{"compound": "LiBeN", "space_group": "P2_13, #198", "method": "DFT (r2SCAN)", "bulk modulus [GPa]": 121}
{"compound": "GdU2O6", "space_group": "Imm2, #44", "method": "r2SCAN+U", "bulk modulus [GPa]": 197}
{"compound": "TlPbSbO3", "space_group": "P-1, #2", "method": "r2SCAN+rVV10", "bulk modulus [GPa]": 29}
{"compound": "TlLuTe2", "space_group": "R-3m", "method": "r2SCAN+rVV10", "bulk modulus [GPa]": 38}
{"compound": "Re5RuB2", "space_group": "Cm, #8", "method": "DFT (r2SCAN)", "bulk modulus [GPa]": 374}
{"compound": "CaGdTi2O6", "space_group": "Pmn2_1, #31", "method": "DFT (r2SCAN)", "bulk modulus [GPa]": 197}
{"compound": "WNiP", "space_group": "P-62m, #189", "method": "DFT (r2SCAN)", "bulk modulus [GPa]": 272}
{"compound": "KTlO2", "space_group": "R-3m", "method": "r2SCAN+rVV10", "bulk modulus [GPa]": 90}
{"compound": "GdZnGa", "space_group": "P6_3mc, #186", "method": "DFT (r2SCAN)", "bulk modulus [GPa]": 78}
{"compound": "knorringite (Mg3Cr2Si3O12)", "method": "r2SCAN+U", "bulk modulus [GPa]": 164}
{"compound": "MgAl2O4", "space_group": "R3m, #160", "method": "DFT (r2SCAN)", "bulk modulus [GPa]": 201, "lab value": "MgAl2O4 (spinel, Fd-3m): bulk modulus 196.9 GPa"}
{"compound": "LiHfIr2H6", "space_group": "Fm-3m", "method": "DFT (r2SCAN)", "bulk modulus [GPa]": 163}